Simulation summary

1. Pt2B in Pnma: r²SCAN states at Fermi level with spin-orbit coupling 0.32 per eV per atom, cohesive energy with spin-orbit coupling 5.67 eV/atom